DFT results

dimolybdenum nitride (Mo2N) (I41/amd, No. 141), Li_i
functional: PBEsol on r²SCAN geometries
remark: not checked against measurements; the host's order may not be its lowest; the perfect host can distort, which makes this less sure
heat of solution of Li from bulk lithium: 3.33 eV

exchange reaction TaH(CH3O)4(g) + BH3(g) → TaH2(CH3O)3(g) + BH2OCH3(g)
functional: ωB97X-D3(BJ)
reaction entropy ΔS_r (298 K, 1 bar): 26.1 J/(mol K)
zero-point energy correction to the reaction enthalpy: 7.4 kJ mol⁻¹

α-cristobalite SiO2(101) slab with 4.9 single Si–OH groups per square nanometer of surface, reaction O-H* + SiF4 → O-SiF3* + HF (first ligand exchange), cell area 1.63 nm²
functional: r²SCAN+rVV10
TS bond length of the new H-F bond: 1.40 angstrom
TS bond length of the new Si-O bond: 1.69 angstrom
TS bond length of the new H-O bond: 1.03 angstrom
transition-state O-H bond length, shorter of the two bonds broken: 1.05 angstrom
interatomic O-H distance at the TS for the longer of two bonds that break: 1.62 angstrom
TS bond length of the scissile Si-F bond: 1.77 angstrom

N on O's site near the interface of amorphous HfO2 on amorphous In3GaZn2O8, 0.5 Å into the amorphous In3GaZn2O8 from interface 1, at a site bonded to 1 Ga + 1 Hf + 1 Zn
functional: hybrid DFT (HSE06)
remark: one site in one model; includes a wider rearrangement of the stack; not converged with the cell's size; this method missed its lab check
effective correlation energy U (negative for negative-U behavior), charge state +2: -0.11 eV
effective correlation energy U (negative for negative-U behavior), charge state +1: -0.27 eV

Si–H bond-breaking reaction of SiH(OH)2-H with water in the aqueous phase, 3 additional explicit water molecules, pure water, associative mechanism
functional: r²SCAN-D4/SMD//B3LYP-D4
remark: this method missed its lab check
Gibbs free energy of the reactant complex relative to the separated reactants at 25 °C: 6.7 kJ mol⁻¹
free energy of the adduct intermediate relative to the isolated reactants at 25 °C: 69.5 kJ mol⁻¹
free energy of the second transition state (Si–H bond breaking and hydrogen transfer) with respect to the isolated reactants at 25 °C: 77.4 kJ mol⁻¹
product-complex free energy at 25 °C, referenced to the free reactants: -86.5 kJ mol⁻¹

reaction Ru(C2H4)Cp(CO)2* → RuCp(CO)2* + C2H4* on Ru(0001)
functional: harmonic transition-state theory on optB88-vdW//rev-vdW-DF2
remark: the same calculation in rev-vdW-DF2 missed its lab check on barriers; the path may rise further; only an estimate, as no saddle converged
log10 of the reverse rate constant in s⁻¹ at 300 °C, per site at unit coverages: 7.5

RuH* + H* → Ru* + H2* over the Al/Ru-terminated RuAl (110) surface
functional: RPBE//rev-vdW-DF2
remark: this method puts whole depositions too far uphill
energy change of the surface reaction, each species adsorbed on its own: 0.19 eV

a shorted capacitor of wurtzite Al0.67Sc0.33N (0001) on Pt(111) and under W(110), 8 cation planes thick, ordered alloy with zigzag chains of the rarer cation, fcc Pt and bcc W strained to fit the film, abrupt single-domain model
functional: TASK on r²SCAN+rVV10 geometries
remark: not checked against measurements; an electrode reconstructed; such voltages were far off in lab checks, mostly with the wrong sign
built-in potential difference at zero D field (electron SBH, top minus bottom): -0.88 V